Computed values

Calculations on the reaction Mo((CH3)3CN)2(N(CH3)2)2(g) + Si2H6(g) → MoSi2(s) + 2 (CH3)3CNH2(g) + 2 CH3NCH2(g) + 2 H2(g) with RPBE//rev-vdW-DF2 (remark: this method missed its lab check, putting depositions too far uphill) yield a reaction energy without zero-point or thermal corrections of -1.21 eV, a thermodynamic driving force as ΔG of reaction at 200 °C, each gas at 1 bar of -3.70 eV, a thermodynamic driving force as ΔG of reaction at 300 °C, each gas at 1 bar of -4.21 eV and a thermodynamic driving force as ΔG of reaction at 400 °C, each gas at 1 bar of -4.71 eV. Calculations on the reaction Co(CH2CHCH2)(CO)3(g) + 2 SiH3N(CH3)2(g) → CoSi2(s) + CH3CHCH2(g) + 2 CH3NCH2(g) + 3 CO(g) + 7/2 H2(g) with rev-vdW-DF2 (remark: this method missed its lab check, putting depositions too far uphill) yield a reaction energy without zero-point or thermal corrections of 3.21 eV, a thermodynamic driving force as ΔG of reaction at 200 °C, each gas at 1 bar of -1.40 eV, a thermodynamic driving force as ΔG of reaction at 300 °C, each gas at 1 bar of -2.25 eV and a thermodynamic driving force as ΔG of reaction at 400 °C, each gas at 1 bar of -3.09 eV.